DFT results

Ta (Im-3m) was studied in revTPSS, where its C44 equals 88.71 GPa. Experimentally, it has a C44 of 82.5 GPa (single crystal).

wurtzite gallium(III) arsenide (No. 186) was studied in RPBE, where its C44 equals 30.07 GPa, its Poisson's ratio (Voigt–Reuss–Hill average) equals 0.223, its Vickers hardness HV from an empirical formula equals 5.554 GPa, its longitudinal acoustic velocity (polycrystalline average) equals 4.603 km s⁻¹, its S-wave velocity of the polycrystalline material equals 2.749 km s⁻¹ and its Debye temperature derived from elastic moduli equals 311.1 K. Measurements on GaAs (F-43m) find a Poisson's ratio of 0.24, a Knoop hardness of 750 kgf/mm² (300 K), a longitudinal speed of sound of 5.24 km/s, a transverse speed of sound of 3.35 km/s (single crystal, 300 K, piezoelectrically active shear mode) and a Debye temperature of 350 K.